## otherwise H-covered Si(110), loss peak (mostly the Si-H stretch of SiH bonded to three Si) in the infrared difference spectrum (after less before, reacting groups only, field normal to the surface, 20 cm-1 line width) of the step SiHCl3(g) → SiCl3* + H* (at two bonded surface atoms (bare Si and bare Si)), 1.3 nm² cell
r2SCAN+rVV10 results
remark: not checked against measurements; this method's intensities are noisy on Si and Ge, and weak ones by twofold or more; the product may have lower forms
infrared (IR) absorption intensity lost per simulation cell, as for one line of the same height: 30 km/mol

## α-cristobalite SiO2(101) with 4.9 single silanols per nm², loss peak (mostly the O-H stretch of hydrogen-bonded OH bonded to Si; the higher in wavenumber of 2 such) in the infrared difference spectrum (after less before, reacting groups only, field normal to the surface, 20 cm-1 line width) of the step Hf-O-H* + SiCl4 → Hf-O-SiCl3* + HCl (earlier: HfCl4 binds at O-H and loses Cl as HCl, then H2O replaces the grafted group's Cl with OH, releasing HCl (three times)), 1.6 nm² cell
r2SCAN+rVV10 results
remark: not checked against measurements; the product may have lower forms
infrared (IR) absorption intensity lost per simulation cell, as for one line of the same height: 380 km/mol

## hydroxylated monoclinic ZrO2(-111) (bridging OH density 4.5 nm⁻²), loss peak (mostly the O-H stretch of OH bonded to two Zr; the higher in wavenumber of 2 such) in the infrared difference spectrum (after less before, reacting groups only, field normal to the surface, 20 cm-1 line width) of the step O-H* + HfCl4 → O-HfCl3* + HCl, 1.3 nm² supercell
r2SCAN+rVV10 results
remark: not checked against measurements; the product may have lower forms
infrared (IR) absorption intensity lost per simulation cell, as for one line of the same height: 20 km/mol

## 4H-SiC(0001) slab with one OH adsorbed on every first-layer Si atom, loss peak (mostly the O-H stretch of hydrogen-bonded OH bonded to Si) in the infrared difference spectrum (after less before, reacting groups only, field normal to the surface, 20 cm-1 line width) of the step O-H* + SiMe3(NMe2) → O-SiMe3* + HNMe2, 1.0 nm² supercell
r2SCAN+rVV10 results
remark: not checked against measurements; an idealized termination; the product may have lower forms
infrared (IR) absorption intensity lost per simulation cell, as for one line of the same height: 32 km/mol